{"formula": "Ba3PtAu2", "sg": "Cmmm", "xc": "r²SCAN", "450 nm reflectance [%]": 39, "550 nm reflectance [%]": 37, "633 nm reflectance [%]": 27, "650 nm reflectance [%]": 26}
{"formula": "Sc5Cu4Zn", "sg": "P4/mmm", "xc": "r²SCAN", "450 nm reflectance [%]": 34, "550 nm reflectance [%]": 37, "633 nm reflectance [%]": 44, "650 nm reflectance [%]": 45}
{"formula": "SrAgZn2", "sg": "Pmn2_1", "xc": "r²SCAN", "450 nm reflectance [%]": 64, "550 nm reflectance [%]": 72, "633 nm reflectance [%]": 74, "650 nm reflectance [%]": 74}
{"formula": "Sc2TiAl9", "sg": "P4/mmm", "xc": "r²SCAN", "450 nm reflectance [%]": 57, "550 nm reflectance [%]": 58, "633 nm reflectance [%]": 56, "650 nm reflectance [%]": 54}
{"formula": "Ca8PdIn2", "sg": "C2/m", "xc": "r²SCAN", "450 nm reflectance [%]": 51, "550 nm reflectance [%]": 55, "633 nm reflectance [%]": 59, "650 nm reflectance [%]": 60}
{"formula": "Ac3SiSe2", "sg": "Immm", "xc": "r²SCAN+rVV10", "450 nm reflectance [%]": 26, "550 nm reflectance [%]": 24, "633 nm reflectance [%]": 24, "650 nm reflectance [%]": 25}
{"formula": "BaMg2Au2Sn2", "sg": "R-3m", "xc": "r²SCAN", "450 nm reflectance [%]": 49, "550 nm reflectance [%]": 44, "633 nm reflectance [%]": 43, "650 nm reflectance [%]": 43}
{"formula": "ZrAuAl", "sg": "P-62m", "xc": "r²SCAN", "450 nm reflectance [%]": 57, "550 nm reflectance [%]": 50, "633 nm reflectance [%]": 53, "650 nm reflectance [%]": 53}
{"formula": "Nb12CuAl3", "sg": "Pmmm", "xc": "r²SCAN", "450 nm reflectance [%]": 57, "550 nm reflectance [%]": 60, "633 nm reflectance [%]": 63, "650 nm reflectance [%]": 63}
{"formula": "TaNb6Ir", "sg": "Pm-3", "xc": "r²SCAN", "450 nm reflectance [%]": 63, "550 nm reflectance [%]": 65, "633 nm reflectance [%]": 64, "650 nm reflectance [%]": 64}
{"formula": "CaMgGe2", "sg": "Pnma", "xc": "r²SCAN", "450 nm reflectance [%]": 48, "550 nm reflectance [%]": 45, "633 nm reflectance [%]": 41, "650 nm reflectance [%]": 40}
{"formula": "MgIrPdGa", "sg": "F-43m", "xc": "r²SCAN", "450 nm reflectance [%]": 47, "550 nm reflectance [%]": 53, "633 nm reflectance [%]": 58, "650 nm reflectance [%]": 60}